Computed values

## amorphous MoO3 with 4.1 OH per nm² (a model of molybdenum's native oxide), reaction C4H9S* + H2 → BuSH + H* at a full inhibitor layer of butanethiol (bound by BuSH + OH* → C4H9S* + H2O; 4.1 per nm²), 1.46 nm² cell
r²SCAN+rVV10 results
remark: one patch of a glass that a learned potential made
d(H–Mo) of the new bond in the product: 1.89 Å